Simulation summary

Au₁₃CdInMgNi₂ [P3]; r2SCAN meta-GGA; density 15.88 g/cm3; decomposition energy (negative if stable) 60 meV atom⁻¹; cohesive energy of the solid 3.38 eV atom⁻¹; density of states at the Fermi energy 0.38 per eV per atom
Ca₃NaS₃Si [I-43m]; r2SCAN meta-GGA; density 2.37 g/cm3; decomposition energy (negative if stable) 89 meV atom⁻¹; cohesive energy of the solid 4.38 eV atom⁻¹
BePtBr6 [Cm]; r2SCAN meta-GGA; E_f -0.6 eV atom⁻¹
silver(I) iodide [Fm-3m]; HSE06+D3; E_f -0.3 eV atom⁻¹; vs measured: AgI (phase not stated): formation enthalpy = -61.8 kJ/mol (298 K)
GeSi₄Y₃ [Amm2]; HSE06 hybrid DFT; density 4.70 g/cm3; decomposition energy (negative if stable) 16 meV atom⁻¹
LiPtZn₂ [F-43m], (111) slab; r2SCAN+rVV10; surface energy σ 1.2 J m-2
MgO₁₃Sn₃Zr₃ [P6₃]; HSE06 hybrid DFT; E_f -2.6 eV atom⁻¹
Pd₃Sb₄Zr₃ [I-43d]; r2SCAN meta-GGA; elastic shear modulus 49 GPa; Young's modulus 129 GPa